DFT results

formula	space group	system	functional	remark	result
ethylenediamine adsorbed on α-cristobalite SiO2(101) with 4.9 single silanols per nm²	-	coverage 0.61 × 10¹⁴ cm⁻², molecular state	ωB97M-V//r2SCAN+rVV10	the same calculation in r2SCAN+rVV10 missed its lab check	adsorption energy, negative when adsorption is favourable -1.03 eV
the gas-phase dissociative electron attachment e⁻ + TaClBr2 → TaBr2 + Cl⁻	-	-	r2SCAN-D4//ωB97X-D3(BJ)	not checked against measurements; a ground state's spin is unsure	E_th (thermochemical, 0 K) 1.25 eV
amorphous mixed oxide of indium, gallium and zinc in the atomic proportions 1:1:2	-	Ga atom (bonded to 4 O at 1.78 to 1.93 Å), quenched, defect-free, sample ID 5	r²SCAN	such values missed their lab check; a learned potential made the glass	gallium-71 quadrupolar coupling C_Q -24.1 MHz; asymmetry parameter of the nuclear quadrupole interaction 0.49
gas-phase dissociative electron attachment e⁻ + AlMe3(OH2) → AlMe3⁻ + H2O	-	-	PBE0-D3(BJ)//ωB97X-D3(BJ)	not checked against measurements	E_th (thermochemical, 0 K) 0.64 eV
niobium triiodide (NbI3)	P6_3/mcm	-	RPBE//rev-vdW-DF2	not checked against measurements; has imaginary modes; open d shells are described poorly without a U	harmonic-phonon reaction enthalpy for formation from solid Nb and I2 gas (298 K, 1 bar) -0.422 eV atom⁻¹
an O vacancy near the interface of SiO2 on Si0.5Ge0.5(001) strained to Si	-	2.1 Å into the amorphous SiO2 from interface 2, at a site bonded to 2 Si	HSE	one site in one model; one charge is only metastable; the defect moves or rebonds away from this site; this method missed its lab check	thermodynamic charge transition level ε(+2/+1) referenced to the Si0.5Ge0.5 valence band maximum -0.70 eV; (+2/+1) charge transition level below the CBM of Si0.5Ge0.5 1.44 eV; ε(+2/+1) − E_VBM, a-SiO2 3.85 eV; E_C − E_t (+2/+1, a-SiO2) 3.63 eV; thermodynamic charge transition level ε(+2/0) referenced to the Si0.5Ge0.5 valence band maximum -1.14 eV; (+2/0) charge transition level below the CBM of Si0.5Ge0.5 1.88 eV
the gas-phase reaction RhF5 → RhF4 + F	-	-	a collision-limit estimate on PBE0-D3(BJ) with Lindemann falloff	not checked against measurements	lg(k_upper / s⁻¹) at 300 °C, 100 Pa of N2 1.3
gas-phase reaction AlMe3(PH3) → AlMe3 + PH3	-	-	a collision-limit estimate on PBE0-D3(BJ)	not checked against measurements	log10 of the upper-bound first-order rate constant (s⁻¹) in the high-pressure limit at 200 °C 12.1; log10 of the upper-bound first-order rate constant (s⁻¹) in the high-pressure limit at 300 °C 12.9